According to DFT-PBEsol, Zr6Cr3NiIr2 (Cmmm) has a bulk modulus of 165 GPa.
At the MACE-MPA-0 (machine-learned potential) level, SnHfCd2O6 (R3) (+3% biaxial strain in the (0001) plane, other dimensions held) shows an energy relative to the unstrained cell of 28.73 meV/atom and a mean in-plane stress, positive in tension of 11.08 GPa.